Ge at the Σ13 (320) symmetric tilt grain boundary about [001] in fcc Cu, substituting for Cu 2.7 Å from the boundary plane, one solute atom per 0.69 nm²
functional: r²SCAN
remark: this method missed its lab check
segregation energy ΔE_seg from a bulk Cu substitutional site (negative if bound): -0.03 eV